Compound & Space group & Theory & Result \\
\hline
tetragonal Ru2FeSi & P4/mmm, No. 123 & r²SCAN & average Bader charge of Ru -0.69 e; average Bader charge of Fe 0.61 e; average Bader charge of Si 0.77 e \\
orthorhombic Sr2BiInS5 & Cmc21, No. 36 & r²SCAN+rVV10 & electron effective mass 0.33 m₀ \\
CsTl2MnCl5 & I4/mcm & r²SCAN+U+rVV10 & average atomic basin volume of cesium from Bader analysis 35.5 Å3; average atomic basin volume of thallium from Bader analysis 29.8 Å3; average atomic basin volume of manganese from Bader analysis 13.6 Å3; average atomic basin volume of chlorine from Bader analysis 31.3 Å3 \\
monoclinic C7H4ONBr & P21, No. 4 & r²SCAN+rVV10 & average Bader charge of C 0.14 e; average Bader charge of H 0.11 e; average Bader charge of O -0.79 e; average Bader charge of N -0.58 e; average Bader charge of Br -0.07 e \\
orthorhombic CsUPuO6 & Imma, No. 74 & r²SCAN+U & net magnetic moment μ 0.33 μB/atom \\
monoclinic Ho2NiB4O10 & P21/c, No. 14 & r²SCAN+U & valence band edge splitting ΔEv between spin channels 0.40 eV; spin splitting between the conduction band edges 1.49 eV \\
SrZr2Se4 & Cmcm & r²SCAN+rVV10 & interband imaginary permittivity ε″ at 0.5 eV 26; interband imaginary permittivity ε″ at 0.75 eV 10; interband imaginary permittivity ε″ at 1 eV 5.0; interband imaginary permittivity ε″ at 1.25 eV 4.7; interband imaginary permittivity ε″ at 1.5 eV 4.5; interband imaginary permittivity ε″ at 2 eV 6.4 \\
hexagonal MgZr5Sb3 & P63/mcm, No. 193 & r²SCAN & Drude plasma frequency 2.65 eV; Fermi-surface rms average of vF 3.42 ×10⁵ m/s; resistivity–mean free path product (ρλ) 25.7 ×10⁻¹⁶ Ω m²; minimum unscreened plasma frequency 2.42 eV; ħω_p (max) 3.05 eV; ρλ product along the best axis 20.5 ×10⁻¹⁶ Ω m² \\
CaAuGa2 & Cmcm & r²SCAN & Ca 3d projected DOS at the Fermi level (states/eV per Ca atom) 0.26; Au 5d projected DOS at the Fermi level (states/eV per Au atom) 0.070; Ga 4s projected DOS at the Fermi level (states/eV per Ga atom) 0.041; Ga 4p projected DOS at the Fermi level (states/eV per Ga atom) 0.28 \\
CaNi2Al9 & P6/mmm & r²SCAN & stiffness matrix element C11 165 GPa; stiffness matrix element C12 72.3 GPa; stiffness matrix element C13 41.5 GPa; stiffness matrix element C33 165 GPa; stiffness matrix element C44 55.7 GPa \\
orthorhombic CaYCo2Si4 & Amm2, No. 38 & r²SCAN & Drude plasma frequency 4.33 eV; Fermi-surface rms average of vF 4.76 ×10⁵ m/s; resistivity–mean free path product (ρλ) 13.3 ×10⁻¹⁶ Ω m²; minimum unscreened plasma frequency 2.59 eV; ħω_p (max) 5.24 eV; ρλ product along the best axis 9.00 ×10⁻¹⁶ Ω m² \\
monoclinic La5Pd2Ge5 & C2/m, No. 12 & r²SCAN & real part of the dielectric constant at a wavelength of 633 nm 4.1; ε2 at 633 nm 15 \\